Calculated properties

Calculations on zirconium titanium niobium nitride (ZrTi$_2$NbN$_4$) [Cmmm, #65] with PBE yield a near-Fermi-level density of states (DOS, window half-width ≈ 0.2 eV) of 0.438 states/eV per atom. Calculations on titanium molybdenum silicide (TiMoSi$_4$) [Amm2, #38] with r2SCAN yield a near-Fermi-level density of states (DOS, window half-width ≈ 0.2 eV) of 0.498 states/eV per atom. Calculations on rock-salt TaC with PBEsol yield a near-Fermi-level density of states (DOS, window half-width ≈ 0.2 eV) of 0.312 states/eV per atom and an average Fermi velocity of 9.622 10⁵ m/s. Calculations on intermetallic MnFe$_3$ [P-6m2, #187] with PBEsol yield a near-Fermi-level density of states (DOS, window half-width ≈ 0.2 eV) of 1.132 states/eV per atom. Calculations on tantalum niobium phosphide (Ta$_2$NbP$_3$) [P-3m1, #164] with LDA yield a near-Fermi-level density of states (DOS, window half-width ≈ 0.2 eV) of 0.651 states/eV per atom. With PW91, we obtain for hafnium zirconium niobium nitride (Hf$_2$Zr$_2$NbN$_5$) [I4/mmm, #139] (at 10 GPa) a near-Fermi-level density of states (DOS, window half-width ≈ 0.2 eV) of 0.299 states/eV per atom. With vdW-DF-cx, we obtain for Ba$_2$CdTeS$_6$ [I4/m, #87] (at 1.5 GPa) a near-Fermi-level density of states (DOS, window half-width ≈ 0.2 eV) of 0.195 states/eV per atom. Calculations on ordered Zr$_{0.75}$Ti$_{0.25}$N [R-3m, #166] (-2% biaxial strain in the (0001) plane) with PBEsol yield a near-Fermi-level density of states (DOS, window half-width ≈ 0.2 eV) of 0.320 states/eV per atom, a strain-induced change in total energy of 13.49 meV atom⁻¹ and a mean biaxial stress (tension positive) of -9.982 GPa. With PBE+rVV10L, we obtain for TaAl [P4/mmm] (remark: doubtful) a near-Fermi-level density of states (DOS, window half-width ≈ 0.2 eV) of 0.376 states/eV per atom. Calculations on strontium copper arsenide (SrCu$_2$As$_2$) [P-3m1, #164] (-1.2% biaxial strain in the (0001) plane) with optB88-vdW yield a near-Fermi-level density of states (DOS, window half-width ≈ 0.2 eV) of 0.609 states/eV per atom. Calculations on Pt2Mo-type MoNi$_2$ with PBEsol yield a near-Fermi-level density of states (DOS, window half-width ≈ 0.2 eV) of 0.712 states/eV per atom and an average Fermi velocity of 3.825 10⁵ m/s. Calculations on iron cobalt nickel boride (FeCoNi$_2$B$_4$) [Pm, #6] with LDA yield a near-Fermi-level density of states (DOS, window half-width ≈ 0.2 eV) of 0.393 states/eV per atom. With PBEsol, we obtain for Ta$_3$Ge$_4$Si$_2$ [C222, #21] (-2% uniaxial strain along [001]) a near-Fermi-level density of states (DOS, window half-width ≈ 0.2 eV) of 0.360 states/eV per atom, a strain-induced change in total energy of 8.562 meV atom⁻¹ and a uniaxial stress (+ tensile, − compressive) of -9.056 GPa. Calculations on CrB-type VB [Cmcm] (+1.5% biaxial strain in the (001) plane, other dimensions held) with PBE yield a near-Fermi-level density of states (DOS, window half-width ≈ 0.2 eV) of 0.323 states/eV per atom, an average Fermi velocity of 3.746 10⁵ m/s, a strain-induced change in total energy of 8.426 meV atom⁻¹ and a mean biaxial stress (tension positive) of 9.614 GPa. With LAK, we obtain for magnesium oxide (MgO$_2$) [Fm-3m, #225] a near-Fermi-level density of states (DOS, window half-width ≈ 0.2 eV) of 1.105 states/eV per atom and an average Fermi velocity of 3.870 10⁵ m/s. Calculations on MnP-type NiSi [Pnma, #62] with PBE yield a near-Fermi-level density of states (DOS, window half-width ≈ 0.2 eV) of 0.289 states/eV per atom.